## α-cristobalite SiO2(101) with 4.9 Si-H per nm², etch step (*O)3SiH + HF(g) + NH3(g) → (*O)3SiF + H2(g) + NH3(g) (HF replacing H, with NH3 as the proton's relay), 1.63 nm² cell
HSE06-D3(BJ)//r2SCAN+rVV10 with a ωB97M-V cluster correction results
remark: r2SCAN+rVV10 missed its lab check on barriers; a higher saddle may lie on the way; the saddle covers only a later part of the step
activation barrier (from the adsorbed state): 0.76 eV
transition-state energy (relative to the separated reactants): -0.07 eV

## wurtzite GaN with La on 8.33% of the cation sites, (0001) film at -1% biaxial strain, one quasi-random Ga44La4N48 cell
DFT (LDA) results
remark: not checked against measurements
lattice constant a: 3.190 Å
lattice constant c: 5.242 Å